ordered Mg0.5Hg0.5S (P-4m2); PBEsol (remark: doubtful); static dielectric constant κ 12.1